| formula | symmetry | functional | result |
|---|---|---|---|
| Ni₄PdPt₄ | I4/mmm | r²SCAN | magnitude of the spin contribution to the nickel magnetic moment in the presence of SOC 0.99 Bohr magnetons; magnitude of the spin contribution to the palladium magnetic moment in the presence of SOC 0.34 Bohr magnetons; magnitude of the spin contribution to the platinum magnetic moment in the presence of SOC 0.35 Bohr magnetons; net spin moment with SOC 5.38 μB per formula unit |
| ScNpMoO₆ | P4₂nm | r²SCAN+U | magnitude of the spin contribution to the neptunium magnetic moment in the presence of SOC 1.31 Bohr magnetons; magnitude of the spin contribution to the molybdenum magnetic moment in the presence of SOC 1.61 Bohr magnetons; net spin moment with SOC 3.93 μB per formula unit |
| Rb2KWF6 | Fm-3m | r²SCAN+U | magnitude of the spin contribution to the tungsten magnetic moment in the presence of SOC 1.47 Bohr magnetons; net spin moment with SOC 2.96 μB per formula unit |
| ThPa₂Pu₃P₆ | C2/m | r²SCAN | magnitude of the spin contribution to the plutonium magnetic moment in the presence of SOC 4.51 Bohr magnetons; net spin moment with SOC 15.30 μB per formula unit |
| Pu₃O₄Te | P4/mmm | r²SCAN | magnitude of the spin contribution to the plutonium magnetic moment in the presence of SOC 3.91 Bohr magnetons; net spin moment with SOC 13.52 μB per formula unit |
| Li3NpSn2S6 | C2/m | r²SCAN | magnitude of the spin contribution to the neptunium magnetic moment in the presence of SOC 2.79 Bohr magnetons |
| FeCoIr₄ | Cmc2₁ | r²SCAN | magnitude of the spin contribution to the iron magnetic moment in the presence of SOC 3.15 Bohr magnetons; magnitude of the spin contribution to the cobalt magnetic moment in the presence of SOC 1.89 Bohr magnetons |
| TiFeCo₂Ir₂Al₂ | P-4m2 | r²SCAN | magnitude of the spin contribution to the titanium magnetic moment in the presence of SOC 0.17 Bohr magnetons; magnitude of the spin contribution to the iron magnetic moment in the presence of SOC 3.20 Bohr magnetons; magnitude of the spin contribution to the cobalt magnetic moment in the presence of SOC 1.52 Bohr magnetons; magnitude of the spin contribution to the iridium magnetic moment in the presence of SOC 0.23 Bohr magnetons; net spin moment with SOC 6.00 μB per formula unit |
| Tl₃Zn₂PdF₉ | P-3m1 | r²SCAN | magnitude of the spin contribution to the palladium magnetic moment in the presence of SOC 1.40 Bohr magnetons |
| Sr2TaMoO6 | Fm-3m | r²SCAN+U | magnitude of the spin contribution to the molybdenum magnetic moment in the presence of SOC 1.60 Bohr magnetons |
| Fr2MgZn3F12 | R-3m | r²SCAN | magnitude of the spin contribution to the zinc magnetic moment in the presence of SOC 0.23 Bohr magnetons; net spin moment with SOC 1.99 μB per formula unit |
| CsRhUSe₃ | Cmcm | r²SCAN+rVV10 | magnitude of the spin contribution to the rhodium magnetic moment in the presence of SOC 0.24 Bohr magnetons; magnitude of the spin contribution to the uranium magnetic moment in the presence of SOC 1.40 Bohr magnetons |
| K₂PbNiO₄ | C2 | r²SCAN+U | magnitude of the spin contribution to the nickel magnetic moment in the presence of SOC 1.62 Bohr magnetons; net spin moment with SOC 2.00 μB per formula unit |
| pyrite-type MnTe2 | Pa-3 | r²SCAN+rVV10 | magnitude of the spin contribution to the manganese magnetic moment in the presence of SOC 4.35 Bohr magnetons |
| TiVIrAl | F-43m | r²SCAN | magnitude of the spin contribution to the titanium magnetic moment in the presence of SOC 0.18 Bohr magnetons; magnitude of the spin contribution to the vanadium magnetic moment in the presence of SOC 2.28 Bohr magnetons; net spin moment with SOC 3.00 μB per formula unit |
| TlMnNbTe3 | P21/m | r²SCAN+rVV10 | magnitude of the spin contribution to the manganese magnetic moment in the presence of SOC 3.88 Bohr magnetons; magnitude of the spin contribution to the niobium magnetic moment in the presence of SOC 1.05 Bohr magnetons |
| Fr₂KGdCl₆ | Fm-3m | r²SCAN+rVV10 | magnitude of the spin contribution to the gadolinium magnetic moment in the presence of SOC 6.91 Bohr magnetons; net spin moment with SOC 6.97 μB per formula unit |
| PbV(PO₄)₂ | C2/m | r²SCAN+U | magnitude of the spin contribution to the vanadium magnetic moment in the presence of SOC 0.80 Bohr magnetons |
| Fe5CoPt2 | I4/mmm | r²SCAN | magnitude of the spin contribution to the cobalt magnetic moment in the presence of SOC 1.99 Bohr magnetons; magnitude of the spin contribution to the platinum magnetic moment in the presence of SOC 0.45 Bohr magnetons; net spin moment with SOC 17.72 μB per formula unit |
| Ba2InIrO6 | Fm-3m | r²SCAN | magnitude of the spin contribution to the iridium magnetic moment in the presence of SOC 0.70 Bohr magnetons; net spin moment with SOC 1.67 μB per formula unit |
| CsNpI₆ | R-3m | r²SCAN+U | magnitude of the spin contribution to the neptunium magnetic moment in the presence of SOC 3.00 Bohr magnetons; magnitude of the spin contribution to the iodine magnetic moment in the presence of SOC 0.11 Bohr magnetons |
| Rb₄TlNi₃F₁₂ | Im-3m | r²SCAN+U | magnitude of the spin contribution to the thallium magnetic moment in the presence of SOC 0.19 Bohr magnetons; magnitude of the spin contribution to the nickel magnetic moment in the presence of SOC 1.69 Bohr magnetons |
| Ac₂MnO₂Se₂ | P-4m2 | r²SCAN | magnitude of the spin contribution to the manganese magnetic moment in the presence of SOC 4.23 Bohr magnetons |
| MnPt3Ge | P-1 | r²SCAN | magnitude of the spin contribution to the manganese magnetic moment in the presence of SOC 4.11 Bohr magnetons |